Computed values

bare θ-TaN(0001), ending in Ta, ordered monolayer of the carboxylic acid C9H18O2 (R-COOH → RCOO* + ½ H2, R = octyl), 3.84 molecules per nm², 2 per cell by optB88-vdW on rev-vdW-DF2 geometries (remark: not checked against measurements; noisy by about 0.05 eV) -> φ (uncoated substrate) 5.26 eV
adsorbate-free Ta(110) surface, ordered monolayer of the sulfonic acid C8H18O3S (R-SO3H → RSO3* + ½ H2, R = octyl), coverage 5.21 molecules nm⁻², 2 per surface cell by optB88-vdW on rev-vdW-DF2 geometries (remark: not checked against measurements; noisy by about 0.05 eV) -> φ (uncoated substrate) 4.99 eV
adsorbate-free Al(111) surface, ordered monolayer of the thiol C11H25NS (R-SH → RS* + ½ H2, R = 11-aminoundecyl), coverage 4.15 molecules nm⁻², 2 per surface cell by BEEF-vdW on rev-vdW-DF2 geometries (remark: not checked against measurements) -> φ (uncoated substrate) 4.27 eV
bare (100)-oriented TiN surface, ordered monolayer of the alcohol C18H38O (R-OH → RO* + ½ H2, R = octadecyl), coverage 3.74 molecules nm⁻², 1 per surface cell by optB88-vdW on rev-vdW-DF2 geometries (remark: not checked against measurements; noisy by about 0.05 eV) -> φ (uncoated substrate) 3.21 eV
bare (110)-oriented RuO2 surface, ordered monolayer of the amine C18H39N (R-NH2 → RNH2*, R = octadecyl), coverage 3.4 molecules nm⁻², 2 per surface cell by rev-vdW-DF2 (remark: not checked against measurements; r2SCAN+rVV10's magnetism here may be an artefact) -> φ (uncoated substrate) 5.68 eV
adsorbate-free Ir(111) surface, ordered monolayer of the amine C8H19N (R-NH2 → RNH2*, R = octyl), coverage 3.93 molecules nm⁻², 1 per surface cell by optB88-vdW on rev-vdW-DF2 geometries (remark: not checked against measurements; noisy by about 0.05 eV) -> φ (uncoated substrate) 5.77 eV
adsorbate-free Cu(100) surface, ordered monolayer of the alcohol C12H26O (R-OH → RO* + ½ H2, R = dodecyl), coverage 5.26 molecules nm⁻², 2 per surface cell by optB88-vdW on rev-vdW-DF2 geometries (remark: not checked against measurements; noisy by about 0.05 eV) -> φ (uncoated substrate) 4.85 eV
bare Nb(110), ordered monolayer of the phosphonic acid C18H39O3P (R-PO(OH)2 → RPO3H* + ½ H2, R = octadecyl), 4.34 molecules per nm², 1 per cell by optB88-vdW on rev-vdW-DF2 geometries (remark: not checked against measurements; noisy by about 0.05 eV) -> φ (uncoated substrate) 4.71 eV